First-principles data

When a Cl atom (in AlCl2; bonded to Al) of reacted AlCl3 (split into AlCl2 (on Hf and O) and Cl (on Hf)) on hydroxylated m-HfO<sub>2</sub>(001) slab with 7.6 bridge-bonded OH per nm² of surface (coverage 0.95 per nm²) is calculated with PBEsol ΔSCF on r2SCAN+rVV10 geometries (remark: its lab check passed, but had no case like this; other products may be lower), the Cl 2p3/2 BE (vs. E<sub>vac</sub> of the adsorbate-free surface, one-point calibration to experiment) is 203.53 eV.
We ran r2SCAN on an O atom (bonded to 2 Ga and 1 Zn; to 1 In, 2 Ga and 1 Zn without the defect; 3.20 Å from the defect) at an O vacancy with one H 2.4 Å away (charge -1; as H on metal; the missing O was bonded to 2 In, 1 Ga and 1 Zn; the metals nearest to the vacant site are In at 1.7 Å, Ga at 1.9 Å, Zn at 2.3 Å, In at 2.6 Å and Zn at 3.4 Å) in In-Ga-Zn oxide (amorphous, 1:3:6 metal atomic ratio) (remark: not checked against measurements; a learned potential made the glass; it may ionize in a larger cell; metals trap two of the electrons, and in HSE06 such forms are almost never as stable as charge +1; without the cell's charged background, about 0.2 eV higher per unit of positive charge; with the core hole its sign may differ) and found that its initial-state O 1s core-level shift (CLS) from the mean O binding energy in the defect-free film is -0.54 eV and its initial-state oxygen 1s core-electron binding energy minus that of the same atom without the defect is -0.43 eV.
When a complex of Si substituting for La and N substituting for O in hexagonal La<sub>2</sub>O<sub>3</sub> (P-3m1) (charge +3, at a 4-fold site of O, C1 symmetry) is calculated with HSE06 at r2SCAN's lattice, the N–O bond length at the defect is 1.348 Å and the average distance between the defect Si atom and 3 neighboring O atoms is 1.634 Å.
When an O atom (bonded to 4 Zn; 2.62 Å from the defect) at an O vacancy holding two H (charge 0; as two H on metals; the missing O was bonded to 1 In and 3 Zn; nearest metals Zn at 1.8 Å, In at 1.8 Å, Zn at 2.2 Å, Zn at 2.7 Å and In at 3.2 Å) in amorphous In-Zn oxide (In:Zn = 1:2) is calculated with r2SCAN (remark: not checked against measurements; a learned potential made the glass; with the core hole its sign may differ), the initial-state O 1s core-level shift (CLS) from the mean O binding energy in the defect-free film is 0.23 eV and the initial-state oxygen 1s core-electron binding energy minus that of the same atom without the defect is -0.25 eV.
We ran r2SCAN on Ru diffusion along the coincidence interface between Rh (111) and the Ta-terminated (0001) face of WC-type TaN (matched at 16:13 surface cells, rotated by 13.9°, TaN strained by 1.5% and 1.5%) (remark: this method missed its lab check; an idealized interface; not relaxed in its magnetic state) and found that its ΔE<sub>seg</sub> (reference: most stable solute site in bulk Rh, negative = segregation favored) is 0.08 eV.
We ran HSE06 on N on O's site next to Sb on Sn's site in rutile SnO2 (P42/mnm) (charge +1, spin 1/2, about Cs symmetry, nucleus: Sn with 5 O at 2.04 to 2.13 Å and 1 N at 2.14 Å, 2.14 Å from the atom with the most spin) (remark: the isotropic part lacks core polarization) and found that its smallest-magnitude ¹¹⁹Sn A-tensor principal component is 299 MHz, its ¹¹⁹Sn HFC tensor principal value (second largest in magnitude) is 301 MHz and its tin-119 hyperfine tensor eigenvalue with the largest absolute value is 329 MHz.
When interstitial Ir in wurtzite GaN (P63mc) (charge +2, spin 1/2, about Cs symmetry, nucleus: Ga with 4 N at 1.90 to 1.92 Å, 3.49 Å from the atom with the most spin) is calculated with HSE06 (remark: this charge is never the stable one; the isotropic part lacks core polarization), the smallest-magnitude principal value of the ⁶⁹Ga hyperfine tensor is -2.95 MHz, the intermediate-magnitude principal value of the ⁶⁹Ga hyperfine tensor is -5.05 MHz and the largest-magnitude principal value of the ⁶⁹Ga hyperfine tensor is 13.4 MHz.
We ran harmonic transition-state theory on r2SCAN+rVV10//rev-vdW-DF2 on the reaction Mo(C6H6)(CO)3* → Mo(cyclo[CCHCHCHCHCH])(CO)3* + H* on Mo(110) precovered with 11.4 O per nm² (1.75 nm² cell) (remark: the same calculation in rev-vdW-DF2 missed its lab check on clean surfaces' barriers; the layer has a lower arrangement that the search missed; the layer rearranges into a higher form than its reference, and a lower one may exist; any barrier to entering the layer is left out) and found that its log10 of the reactive uptake coefficient at 300 °C, excluding site blocking by the layer is -2.5.
We ran rev-vdW-DF2 on the decomposition of surface-bound RuO<sub>4</sub> to surface-bound RuO<sub>3</sub> and O on Ru(0001) with 5.9 coadsorbed CO per nm² (1.02 nm² cell) (remark: this method missed its lab check on clean surfaces' barriers; an adsorbed state may be short-lived; it may split as it lands) and found that its reaction barrier measured from the adsorbed reactant is 0.04 eV.
We ran r2SCAN+rVV10 on a surface Co atom (bonded to 9 Co, and to Si of the adsorbate; level with the adsorbate-free surface's top heavy atom; one of 3 alike) beside the adsorbed product of the step SiHMe3 → SiMe3* + H* on pristine cobalt (0001) substrate (coverage 1.19 per nm²) (remark: the product may have lower forms) and found that its shortest Co-Co bond distance is 2.42 Å, its Co-Co bond length (max) is 2.48 Å and its distance from surface Co to the bonded Si atom of the adsorbate is 2.56 Å.
We ran HISS on a N<sub>2</sub> molecule at an interstitial site in amorphous InGaZnO with an In:Ga:Zn ratio of 3:1:1 (mean over sites beside voids) (remark: a learned potential made the glass; not checked against measurements; a lower hop is often missed; one hop doesn't show how mobile it is) and found that its minimum energy barrier for one N<sub>2</sub> hop to another site at charge 0 is 2.29 eV.
We ran ωB97X-D3(BJ) on the gas-phase reaction Ga(CH<sub>3</sub>)I<sub>2</sub> + HI → GaI<sub>3</sub> + CH<sub>4</sub> and found that its interatomic distance R(Ga-I) of the newly created bond in the first product is 2.44 Å, its Mayer bond index for the Ga-I bond formed in the first product is 1.18, its q_Ga (Hirshfeld, product 1) is 0.32 e, its new H–C bond length in the second product is 1.10 Å and its MBO(H–C) for the new bond in the second product is 1.00.
We ran r2SCAN ΔSCF on HSE06 geometries on an N atom (bonded to 3 Ga at 1.84 to 1.85 Å; 2.1 Å from the defect's centre; 6.1 Å into the GaN from the interface at the N face (000-1) of GaN) at a Ga vacancy (charge -3; 6.1 Å into the GaN from the interface at the Ga face (0001) of GaN) in a stack of Al2O3 on GaN(0001) (remark: atoms' shifts narrowly missed their lab check; one small model of the interface; the glass has partly ordered) and found that its ΔBE(N 1s) vs. the interior average of defect-free GaN is -2.35 eV.
When monoclinic (P21/c) HfO2 with Mg on 3.12% of the cation sites and W on 3.12% of the cation sites (stress-free, one quasi-random Hf30MgWO64 cell) is calculated with HSE06 (remark: not checked against measurements), the orientationally averaged ε<sub>∞</sub> is 4.30.
When an O atom (bonded to 4 In; 2.62 Å from the defect) at an O vacancy holding one H (charge +1; as H on metal; the missing O was bonded to 4 In; nearest metals In at 2.1 Å, In at 2.1 Å, In at 2.4 Å, In at 2.5 Å and In at 3.5 Å) in amorphous In2O3 is calculated with r2SCAN (remark: such values missed their lab check; a learned potential made the glass; the sign means little, as η is near 1), the C_Q(¹⁷O) is -1.80 MHz and the asymmetry η<sub>Q</sub> of the quadrupole coupling tensor is 0.95.
We ran harmonic transition-state theory on r2SCAN+rVV10//rev-vdW-DF2 on the reaction Sc(Me-amd)Cp2* → Sc(CH3NC(CH3)NCH2)Cp2* + H* on Al/Sc-terminated Al3Sc(111) precovered with 2.0 (Cp) per nm² (2.03 nm² cell, Me-amd: N,N'-dimethylacetamidinate) (remark: the same calculation in rev-vdW-DF2 missed its lab check on clean surfaces' barriers; may be too fast, as any rise to the separated fragments isn't counted) and found that its log10 of the forward rate constant in s⁻¹ at 200 °C is 0.6, its log10 of the forward rate constant in s⁻¹ at 300 °C is 2.5 and its log10 of the forward rate constant in s⁻¹ at 400 °C is 3.9.